DFT results

| Compound | Space group | Case | Theory | Remark | Calculated band gap [eV] | observed |
|---|---|---|---|---|---|---|
| Ga2GeO5 | Pnnm | at 5 GPa | DFT-HSE06 | - | 4.60 | - |
| CrN | I4/mmm | -1% biaxial strain in the (110) plane | DFT-PBEsol | - | 0.00 | - |
| Ta<sub>5</sub>V<sub>3</sub>N<sub>6</sub> | #12 | - | AM05 | - | 0.00 | - |
| SrMg<sub>2</sub>Ag<sub>4</sub> | #139 | uniaxial strain ∥ [110]: +3%, transverse dimensions constant | DFT-HSE06 | - | 0.00 | - |
| Hg<sub>3</sub>ZnSTe<sub>3</sub> | #160 | shear strain of +1.8% between the [11-20] and [0001] directions | MS0 | doubtful: the gap is so narrow that the bands may be crossed or inverted | 0.07 | - |
| AgAlSe2 | P-4m2 | -3% biaxial strain in the (001) plane | DFT-HSE06 | - | 1.92 | unstrained AgAlSe2 (chalcopyrite, I-42d): band gap 2.55 eV |
| AsS | C2/c | at 1.5 GPa | DSH | - | 2.42 | AsS (realgar, P21/c) at ambient pressure: optical gap 2.4 eV (photoconductivity) |
| V<sub>4</sub>W | #166 | at 3 gigapascals | TM | - | 0.00 | - |